[LDA] ordered Cs0.5Na0.5F in R-3m: average electron effective mass = 0.62 m_e